Simulation summary

With RPBE + Boltzmann transport with electron-phonon scattering, we obtain for δ-AuSn (remark: the same calculation in r2SCAN missed its lab check on Hall coefficients for a constant mean free path) an ordinary Hall coefficient R$_{0}$ at 295 K in a weak field parallel to a (negative for electron-like carriers) of -1.45 ×10⁻¹⁰ m³/C, an ordinary Hall coefficient R$_{0}$ in the low-field limit (T = 295 K, H ∥ c, negative for electrons) of -1.56 ×10⁻¹⁰ m³/C, an ordinary Hall coefficient R$_{0}$ in the weak-field limit at 295 K, averaged over directions (negative for electron-like carriers) of -1.49 ×10⁻¹⁰ m³/C and a phonon-limited Hall mobility at 295 K from direction-averaged transport coefficients of 11 cm² V⁻¹ s⁻¹.

With r2SCAN + Boltzmann transport with a constant mean free path, we obtain for YRh3B2 [P6/mmm] (r2SCAN structure) (remark: this method missed its lab check; a component's sign depends on the scattering that is assumed; the bands' parts of the mean Hall coefficient nearly cancel, so unequal scattering could change even its sign; so anisotropic that a polycrystal's value can lie far from the mean) an ordinary Hall coefficient R$_{0}$ at 295 K in a weak field parallel to a (negative for electron-like carriers) of 1.32 ×10⁻¹⁰ m³/C, an ordinary Hall coefficient R$_{0}$ in the low-field limit (T = 295 K, H ∥ c, negative for electrons) of 0.221 ×10⁻¹⁰ m³/C and an ordinary Hall coefficient R$_{0}$ in the weak-field limit at 295 K, averaged over directions (negative for electron-like carriers) of 0.952 ×10⁻¹⁰ m³/C.